Computed values

With MACE-MPA-0 (machine-learned potential), we obtain for MnNi3Pd (No. 107) a lowest zone-centre optic mode frequency (negative when imaginary) of 135.9 cm^-1.
Calculations on RbYIn2Br6 (R3) with HSE06 hybrid DFT yield a density of 3.577 g/cm³, an avg. NN distance rNN of 2.957 Å, an a of 8.202 Å, a c of 21.12 Å and an average distance from the Br site to the atoms in its nearest-neighbour shell of 2.807 Å.